DFT results

With r2SCAN on HSE06 geometries, we obtain for the vacancy-Li pair (Va_Mg–Li_Mg) in MgO (charge -1, spin 1, about C2v symmetry, nucleus: O with 5 Mg at 1.99 to 2.06 Å, 3.04 Å from the atom with the most spin, mean of 2 alike) (remark: in a test radical the isotropic part was over 25% off the all-electron value) an isotropic ¹⁷O hyperfine coupling a of -1.87 MHz and an axial ¹⁷O hyperfine coupling b (A∥ = a + 2b) of -2.68 MHz.
Calculations on near-interfacial V_O (H added) in Si4O5N2/Si(001) (in the silicon, 0.6 Å away from interface 2) with r2SCAN (remark: one site in one model; a nearby site is lower; a lower state of another sort isn't counted; not checked against measurements) yield a binding energy (positive if bound) relative to a free H atom (charge 0 before and after) of 1.91 eV, a binding energy (positive if bound) relative to a free H atom (Fermi level at the VBM of Si) of 2.21 eV, a binding energy (positive if bound) relative to a free H atom (Fermi level at mid-gap of Si) of 1.91 eV and a binding energy (positive if bound) relative to a free H atom (Fermi level at the CBM of Si) of 1.91 eV.
Calculations on INT2 for Ga–As cleavage by HBr in the GaAs cluster model Ga(OH)2(H2O)-AsH2 in aqueous solution (3 further explicit waters, etchant at 1 mol/L, its parts already together, a path on which the metal first binds the new group; at this point: with the bond whole and a new group other than water on the metal) with ωB97M-V/SMD//B3LYP-D4 yield a Ga-As Wiberg bond order (bond to the leaving group) of 0.43 and an intrinsic atomic orbital charge on the leaving As of 0.29 e.
Calculations on interstitial H in amorphous In-Sn oxide (In:Sn = 5:1) (charge -1, with H bonded to Sn at 1.79 Å, In at 1.95 Å, and 2.40 Å from the nearest O) with r2SCAN (remark: a learned potential made the glass; this method's wavenumbers just missed their lab check) yield a highest harmonic wavenumber of H of 1728 cm-1 and a Bader charge of H of -0.45 e.